Calculated properties

## zirconium mononitride (I4/mmm, #139), -0.75% biaxial strain in the (001) plane
GGA-PBEsol results
average DOS within approximately ±0.4 eV of the Fermi level: 0.322 states/eV per atom